At the LDA level, anatase TiO₂ with 4 Ti replaced by P and 1 Ti vacancy per 16 f.u. (energetically preferred among sampled configurations, mechanically free, P1 structure, axes a ≤ b of the anatase parent cell) (remark: the same calculation in PBEsol on the r2SCAN+rVV10 structure missed its lab check) shows an optical relative permittivity parallel to a of 5.13, a high-frequency dielectric constant along b of 4.62 and an optical-frequency dielectric constant for E ∥ c of 4.60.